## amorphous HfO2 with 6.7 OH per nm², carrying the product of Ru(dmbd)(CO)3 → Ru(dmbd)(CO)2* + CO, reaction Ru(dmbd)(CO)2* + H2 → RuH(CO)2(dmbd·H)*, 1.19 nm² cell, gas at 10 Pa
transition-state theory on optB88-vdW//r2SCAN+rVV10 results
remark: not checked against measurements; one patch of a glass that a learned potential made; the precursor's own reaction is doubtful
log10 of the net rate per site in s⁻¹, ignoring competing reactions (150 °C): -15.2
log10 of the net rate per site in s⁻¹, ignoring competing reactions (250 °C): -11.8
log10 of the net rate per site in s⁻¹, ignoring competing reactions (350 °C): -9.5
log10 of the net rate per site in s⁻¹, ignoring competing reactions (450 °C): -8.4

## amorphous SiO2 film surface with an areal OH density of 4.1/nm², reaction [C2H3O2]* + Mo(MeCp)(CO)2(NO) → [C2H3O2]Mo(MeCp)(CO)(NO)* + CO (Mo(MeCp)(CO)2(NO) = dicarbonyl(methylcyclopentadienyl)(nitrosyl)molybdenum) at a full inhibitor layer of acetic acid (bound by AcOH + OH* → C2H3O2* + H2O; 3.4 per nm²), supercell area 1.45 nm², p_gas = 10 Pa
transition-state theory on HSE06-D3(BJ)//r2SCAN+rVV10 results
remark: not checked against measurements; from a constrained structure, not a true saddle; one patch of a glass that a learned potential made; the slab has a lower form; with estimated vibrations
log10 of the net rate per site in s⁻¹, ignoring competing reactions (150 °C): -11.6
log10 of the net rate per site in s⁻¹, ignoring competing reactions (250 °C): -9.6
log10 of the net rate per site in s⁻¹, ignoring competing reactions (350 °C): -8.2

## bare W(110), reaction Ru(tmm)(CO)3 → C7H5O3Ru* + H* (by C-H scission; Ru(tmm)(CO)3 = tricarbonyl(trimethylenemethane)ruthenium) at a full inhibitor layer of ethanol (bound by EtOH → C2H5O* + ½ H2; 6.7 per nm²), 1.48 nm² cell, gas at 10 Pa
transition-state theory on optB88-vdW//r2SCAN+rVV10 results
remark: not checked against measurements; assumes that the H is carried off; from a constrained structure, not a true saddle; the inhibitors move aside, over an unknown barrier; the top may be a constrained point on the way into the layer; with estimated vibrations
log10 of the net rate per site in s⁻¹, ignoring competing reactions (150 °C): -31.2
log10 of the net rate per site in s⁻¹, ignoring competing reactions (250 °C): -25.9
log10 of the net rate per site in s⁻¹, ignoring competing reactions (350 °C): -22.2

## clean TiN(100), reaction CH3S* + H2 → MeSH + H* at a full inhibitor layer of methanethiol (bound by MeSH → CH3S* + ½ H2; 6.2 per nm²), supercell area 1.78 nm², p_gas = 10 Pa
transition-state theory on rev-vdW-DF2//r2SCAN+rVV10 results
remark: r2SCAN+rVV10 missed its lab check on layers' densities and losses; the loss may only thin the layer
log10 of the net rate per site in s⁻¹, ignoring competing reactions (150 °C): -10.8
log10 of the net rate per site in s⁻¹, ignoring competing reactions (250 °C): -7.4
log10 of the net rate per site in s⁻¹, ignoring competing reactions (350 °C): -5.2
log10 of the net rate per site in s⁻¹, ignoring competing reactions (450 °C): -3.7

## clean (111) surface of copper, reaction [C2H3O2]* + HfI4 → I* + [C2H3O2]HfI3* at a full inhibitor layer of acetic acid (bound by AcOH → C2H3O2* + ½ H2; 6.7 per nm²), less one molecule per cell,, supercell area 1.48 nm², p_gas = 10 Pa
transition-state theory on r2SCAN+rVV10 results
remark: not checked against measurements; from a constrained structure, not a true saddle; the top may be a constrained point on the way into the layer; with estimated vibrations
log10 of the net rate per site in s⁻¹, ignoring competing reactions (150 °C): 0.1
log10 of the net rate per site in s⁻¹, ignoring competing reactions (250 °C): -0.1
log10 of the net rate per site in s⁻¹, ignoring competing reactions (350 °C): -0.3